r2SCAN predicts that In2TaNbO8 (P2, no. 3) has a volume of 12 Å³ per atom.
PBEsol gives Cs2Ag2HfSe2S2 (C2, no. 5) an energy of formation of -1.0 eV per atom.
r2SCAN gives Pb3SnO (Pm-3m, no. 221) a lowest optical phonon at the zone centre (negative if imaginary) of -49.92 cm⁻¹.
HSE06+BSE predicts that ZnSbO2F (P21/m, no. 11) has a refractive index at 589 nm with excitons of 2.227.
LDA gives InGaAl4N3P3 (Cm, no. 8) (+1.5% [100] uniaxial strain) (remark: doubtful: the gap is so narrow that the bands may be crossed or inverted) a theoretical smallest direct gap of 0.220 eV.
LDA gives Pb2Sb2STe4 (R3m, no. 160) an elastic constant C13 of 27.50 GPa, an elastic constant C33 of 50.68 GPa, an elastic constant C44 of 4.33 GPa and a Poisson's ratio (Hill average) of 0.381.
MN12-SX gives YPd2Ga (P63/mmc, no. 194) (at 9 gigapascals) a density of states within about 0.2 eV of the Fermi level of 0.417 states/eV per atom.
mBEEF predicts that Ba6MoWO12 (R-3, no. 148) has a mean electron mass of 1.83 electron masses.
PBEsol predicts that T′-La2CuO4 (I4/mmm) (+2% biaxial strain in the (001) plane) has a resistivity at 300 K of 48 μΩ cm.
HSE06 predicts that Li2InAlS2Se2 (P1, no. 1) has a lowest optical phonon at the zone centre (negative if imaginary) of 84.93 cm⁻¹.
PBEsol+D3(BJ) gives Mg2HgZn5Se8 (P3m1) a volume of 24 Å³ per atom.
PBEsol gives ScCo2In (Cmmm, no. 65) a density of states within about 0.4 eV of the Fermi level of 0.498 states/eV per atom.